Sc2InAlN4 (P3m1) | hybrid DFT (HSE06) | density 4.401 g/cc | mean NN distance 2.023 Å | unit-cell parameter a 3.428 Å | unit cell dimension c 10.67 Å | average distance from the In site to its 4 nearest neighbors 2.137 Å